Computed values

With r2SCAN+rVV10, we obtain for the removal of one surface atom as GeH4(g) on initially clean Ge(100)-p(2×2) with buckled dimers after adsorption of 6.3 H atoms per nm² (1.28 nm² slab cell) (remark: not checked against measurements; an upper bound) a removal energy (at the easiest site found, with any ligands taken from the surface) of 4.45 eV.
With r2SCAN-D4//ωB97X-D3(BJ), we obtain for the gas-phase dissociation NbO2Br → NbOBr + O (remark: not checked against measurements) a bond dissociation energy at 0 K of 6.83 eV.
With r2SCAN with semicore states, we obtain for an O atom (bonded to 2 In and 2 Zn at 1.90 to 2.35 Å) in InGaZnO$_{4}$ in the amorphous phase (defect-free quenched configuration #8) (remark: such values missed their lab check; a learned potential made the glass) a quadrupole coupling C_Q of ¹⁷O of 3.01 MHz.
With CCSD(T)//PBE0-D3(BJ), we obtain for the gas-phase reaction B(NEt2)3 + NH3 → B(NH2)(NEt2)2 + HNEt2 (remark: not checked against measurements) a reaction enthalpy at 298 K of 0.3 kJ/mol.
Calculations on the (411) twin boundary in rutile TiO2 with DFT (PBEsol) (remark: not checked against measurements; may depend on the cell's size; a lower structure may exist; the cut leaves faces that lie above the crystal's plain ones; the boundary is a wide layer) yield a work of separation of 1.35 J/m².
With r2SCAN+rVV10, we obtain for a short-circuited SrRuO$_{3}$/PbTiO$_{3}$/SrRuO$_{3}$ (001) capacitor with a tetragonal P4mm film and SrO-terminated electrodes (17 cation planes thick, ending in TiO2, cubic perovskite SrRuO3 strained to fit the film, abrupt single-domain model, with Zr in place of all the outermost cations at its top interface, polarized away from the top interface) (remark: not checked against measurements; sensitive to spin; carriers spilled into the film in r2SCAN+rVV10, so barriers and fields reflect a pinned band edge, not the interface) an out-of-plane electric field in the film (negative if it opposes the polarization) of -4.1 MV/cm.
Calculations on an O atom (bonded to 3 In and 1 Ga; 2.99 Å from the defect) at an O vacancy (charge +2; the missing O was bonded to 2 In and 2 Ga; nearest metals Ga at 2.2 Å, In at 2.6 Å, In at 2.7 Å, Ga at 2.7 Å and Ga at 3.4 Å) in amorphous indium gallium oxide with an atomic In:Ga ratio of 2:1 with LAK on r2SCAN geometries (remark: such values missed their lab check; a learned potential made the glass) yield a quadrupole coupling C_Q of ¹⁷O of 1.48 MHz.
With r2SCAN+rVV10, we obtain for one H2 molecule in amorphous ZrO2 (at one cell's lowest site, centred 2.21 Å from the nearest atom of the undisturbed glass, closest contact H to O 2.28 Å) (remark: not checked against measurements; a learned potential made the glass; bonds of the glass change; for the intact gas, which may also react with the glass) a solution energy (from the free gas, negative if bound) of 0.25 eV and a zero-point correction to the solution energy of 0.16 eV.